* delafossite ScAgO2: r²SCAN formation energy -2.50 eV per atom
* tetragonal AlMg (P4/mmm, #123): r²SCAN resistivity at 300 K of a square wire 8 nm wide in r2SCAN 10.4 μΩ cm